{"formula": "pristine wurtzite ZnO(10-10)", "case": "surface Zn atom (bonded to 3 O, and to O of the adsorbate; level with the adsorbate-free surface's top heavy atom) beside intact adsorbed MeOH, adsorbed at an areal density of 0.75/nm²", "xc": "HSE06 ΔSCF on r²SCAN+rVV10 geometries", "EB(Zn 2p3/2) − EB(substrate Zn 2p3/2) [eV]": 0.20}